PBEsol on r²SCAN geometries predicts that dissolved Pt in Ti2N (space group P42/mnm) (rich limits set by the pure elements or spontaneous vacancies, ignoring other compounds) (remark: the same calculation in r2SCAN missed its lab check) has a Ti-rich equilibrium activation enthalpy of diffusion via V_Ti, with its most stable site as the zero of energy of 6.05 eV and a N-rich equilibrium activation enthalpy of diffusion via V_Ti, with its most stable site as the zero of energy of 3.49 eV.